Computed values

PET-OMat-S (machine-learned potential) predicts that Nb3Pd2 in I4/mmm ((001) in-plane biaxial strain of -1.5%) (remark: without LO-TO splitting) has a highest zone-center phonon frequency of 223 cm-1.
PET-MAD-S 1.6 (machine-learned potential) predicts that Zr2CoSi2 in C2/m ([010] axis strained by +1.6%, remaining dimensions unchanged) (remark: without LO-TO splitting) has a highest zone-center phonon frequency of 396 cm-1.
HSE06 gives BeZn3Te4 in R3m (remark: without LO-TO splitting) a highest zone-center phonon frequency of 473 cm-1.
GGA-PBEsol predicts that In2NP in P3m1 (at a pressure of 0.5 GPa) (remark: without LO-TO splitting) has a highest zone-center phonon frequency of 526 cm-1.
HSE06 predicts that In3Ga4P6As in R3m (under biaxial strain of +3% in the (0001) plane, other dimensions fixed) (remark: without LO-TO splitting) has a highest zone-center phonon frequency of 369 cm-1.
GGA-PBEsol predicts that zirconium disilicide (ZrSi2) in Cmcm ([100] axis strained uniaxially by +1.5%) (remark: without LO-TO splitting) has a highest zone-center phonon frequency of 441 cm-1.
r²SCAN gives BeMgZn2Te4 in P-42m (remark: without LO-TO splitting) a highest zone-center phonon frequency of 401 cm-1.
PET-OMAD-S (machine-learned potential) predicts that Al2BiSbTe4 in P2/m (remark: without LO-TO splitting) has a highest zone-center phonon frequency of 261 cm-1.
r²SCAN predicts that La3ScS in Pm-3m (remark: without LO-TO splitting) has a highest zone-center phonon frequency of 322 cm-1.
GGA-PBEsol gives AlHfBi in P4/nmm (on the lattice of MgHfBi) (remark: without LO-TO splitting) a highest zone-center phonon frequency of 236 cm-1.
Stillinger-Weber (force field) predicts that Cd5S4Se in R3m (at 8 GPa) (remark: without LO-TO splitting) has a highest zone-center phonon frequency of 416 cm-1.
optB88-vdW predicts that Hg2GeSiAs4 in I-4 (remark: without LO-TO splitting) has a highest zone-center phonon frequency of 346 cm-1.
GGA-PBEsol gives NbFePt2 in P4/mmm (cell parameters taken from NbZnPt2) (remark: without LO-TO splitting) a highest zone-center phonon frequency of 181 cm-1.
GGA-PBEsol predicts that AgTl2AsTe2 in I-4m2 (remark: without LO-TO splitting) has a highest zone-center phonon frequency of 174 cm-1.
HSE06 gives RhPdZnAl in P4mm (-1.5% uniaxial strain along [110]) (remark: without LO-TO splitting) a highest zone-center phonon frequency of 338 cm-1.
HSE06 gives V2NbFe in Fm-3m (remark: without LO-TO splitting) a highest zone-center phonon frequency of 272 cm-1.